| crystal | space group | case | functional | density of states within about 0.4 eV of the Fermi level [states/eV per atom] |
|---|---|---|---|---|
| Mo2RhPt | P4/mmm | neutral Pt-on-Rh antisite, 32-atom cell | DFT (r2SCAN) | 0.705 |